DFT results

[r2SCAN+rVV10] CoSb(PO4)2 (space group P-1, no. 2): nuclear quadrupole coupling constant (NQCC) of ¹²¹Sb = 13.29 mm/s